Simulation summary

[rev-vdW-DF2//r2SCAN+rVV10] bare W(110), inhibitor layer of butanethiol (bound by BuSH → C4H9S* + ½ H2), 1.48 nm² cell (remark: r2SCAN+rVV10 missed its lab check on layers' densities and losses): full-layer coverage, until sites run out or further molecules gain over 2.0 eV less than the first = 6.1 molecules per nm²